- Li2IrIn in F-43m: r²SCAN + Boltzmann transport with electron-phonon scattering (remark: this method missed its lab check on Hall coefficients for a constant mean free path) weak-field ordinary Hall coefficient at 295 K 1.24 ×10⁻¹⁰ m³/C, Hall mobility limited by electron-phonon scattering at T = 295 K 16 cm2/V·s
- indium gallium oxide (amorphous, 3 In per 1 Ga), In atom (bonded to 6 O at 2.07 to 2.40 Å), defect-free, quenched sample 3: HSE06 on r²SCAN geometries (remark: such values missed their lab check, which had only other elements; a learned potential made the glass) indium-115 quadrupolar coupling C_Q 215 MHz
- a 6-atom Mo cluster on monolayer MoSe2, lowest heaped or upright form: r²SCAN+rVV10 minimum intra-cluster Mo-Mo bond length 2.36 angstrom, d_min to surface Se 2.44 angstrom, total Bader charge of the cluster 1.24 e, total Hirshfeld spin moment of the cluster 0.0 μ_B, adhesion energy of the cluster to the support, without cluster relaxation energy (positive = attractive) 5.31 eV
- Gd-doped polar orthorhombic ZrO2 (Pca2₁) with Gd on 6.25% of cation sites and charge-compensating vacancies on 1.56% of O sites, stress-free, one quasi-random Zr30Gd2O63 cell, uniform polarization reversal through the tetragonal structure: r²SCAN+rVV10 mean anion shift relative to the cation sublattice 0.522 angstrom, average dynamical charge per anion along the switching path -1.99 e
- amorphous Si3N4 with 4.3 NH2 and 4.3 NH per nm², reaction C5HF6O2* + H2 → Hhfac + H* at a full inhibitor layer of hexafluoroacetylacetone (enol) (bound by Hhfac + NH2* → C5HO2F6* + NH3; 1.7 per nm²), 1.16 nm² cell: rev-vdW-DF2//r²SCAN+rVV10 (remark: r2SCAN+rVV10 missed its lab check on layers' densities and losses; its edge-sharing tetrahedra may be unusually reactive; one patch of a glass that a learned potential made; the slab has a lower form) activation barrier relative to the adsorbed state 1.93 eV, apparent activation energy relative to the separated reactants 1.87 eV, reaction energy to the adsorbed products, relative to the separated reactants 0.47 eV, ΔEr for non-interacting reactants going to non-interacting products 1.06 eV, E_des of the gaseous product 0.59 eV
- one N atom replacing one O atom in amorphous In-Zn oxide (In:Zn atomic ratio 2:1), at an O site originally bonded to Zn at 1.96 Å, Zn at 2.04 Å, In at 2.13 Å, In at 2.20 Å: HSE (remark: a learned potential made the glass; not checked against measurements, and a related check on crystals missed; the RPA puts such levels lower in energy; one site in one model) transition level ε(1−/1+) measured down from the CBM 0.61 eV
- clean copper (111) surface, reaction IiPr → C9H15N2* + H* (by C-H scission; IiPr = 1,3-diisopropylimidazol-2-ylidene), 1.48 nm² cell: r²SCAN+rVV10 (remark: this method missed its lab check on barriers) activation barrier relative to the adsorbed state 1.36 eV, apparent activation energy relative to the separated reactants -0.93 eV
- reaction SiClF3* → SiF3* + Cl* on Ru/Si-terminated CsCl-type RuSi(110): optB88-vdW//rev-vdW-DF2 (remark: not checked against measurements) ΔrE for separately adsorbed species -0.63 eV
- decomposition of surface-bound SiCl3CH3 to surface-bound CH3 and SiCl3 on silicon-terminated tetragonal WSi2(112): r²SCAN+rVV10//rev-vdW-DF2 (remark: the same calculation in rev-vdW-DF2 missed its lab check; only an estimate, as no saddle converged) barrier height from the adsorbed reactant to the transition state 2.18 eV, Ea,app (from the gas-phase reactant) 1.72 eV
- α-quartz SiO2, vanadium-for-silicon substitution, in its lowest form at each charge: HSE (remark: the supercell may bias an open shell's anisotropy; not checked against measurements) formation energy sensitivity to equibiaxial tensile strain in the (001) plane for the defect with charge 0, ∂E_form/∂ε -51 meV/%, strain derivative of the defect formation energy for uniaxial stress along [100] (tensile strain positive), charge state 0, minimum over defect orientations -35 meV/%, dE_f/dε for uniaxial stress ∥ [100] (ε > 0 in tension, q = 0, max. over orientations) -3 meV/%
- atomic N adsorbed on TiN(111), with a full layer of O in the places of the next N, coverage 1.08 per nm²: RPBE (remark: not checked against measurements; an idealized termination; a bond of the surface opens) energy of adsorption, negative when adsorption is favorable -2.40 eV, adsorption energy E_ads, with ½ E(N2) as the adsorbate reference 2.66 eV
- adsorbate-free Rh(111), F atom (bonded to Rh of the surface; one of 2 alike) of reacted SF6 (split into F3S (on Rh) and 3 × F (on Rh)), coverage 1.01 per nm²: r²SCAN on r²SCAN+rVV10 geometries (remark: other products may be lower) Bader atomic charge q(F) in the electronic ground state -0.60 e, Bader charge on F in the core-hole state, including the charge of the hole -0.02 e, core-hole-induced increase in the adsorbate's Bader electron count (overestimates CT) 0.54
- bcc Mo, Rh_Mo defect: GGA-PBEsol (remark: this method missed its lab check) relaxation volume -1.6 Å³, formation energy sensitivity to equibiaxial tensile strain in the (110) plane, ∂E_form/∂ε 31 meV/%, strain derivative of the defect formation energy under uniaxial tension along [100] 14 meV/%
- RhSi in Pnma, nitrogen interstitial migration, in the fastest direction, along [010]: RPBE + harmonic transition-state theory on rescaled r²SCAN geometries and vibrations (remark: not checked against measurements) log₁₀[D(100 °C)/(m² s⁻¹)] -17.4, log₁₀[D(400 °C)/(m² s⁻¹)] -12.5, log₁₀[D(800 °C)/(m² s⁻¹)] -10.2, diffusion activation energy Q (from the slope of the Arrhenius plot at 400 °C) 0.81 eV, log₁₀ of the diffusivity prefactor in m²/s at 400 °C -6.4
- the product complex of the gas-phase ligand exchange B(CH3)3 + BH3 → BH(CH3)2 + BH2CH3, singlet: ωB97M-V//ωB97X-D3(BJ) (remark: not checked against measurements) enthalpy minus the summed enthalpies of the isolated reactants, all at 298 K -118.8 kJ/mol
- bare cubic TaN(100), distorted, reaction BuPO3H2 → O2P(OH)Bu* + H* (by O-H scission, on the surface's metal atoms; BuPO3H2 = butylphosphonic acid), 1.54 nm² cell: r²SCAN+rVV10 (remark: not checked against measurements; a structure isn't fully relaxed; its electronic state is in doubt; the ideal slab's distortion is peculiar to this cell) reaction energy to the adsorbed products, relative to the separated reactants -4.66 eV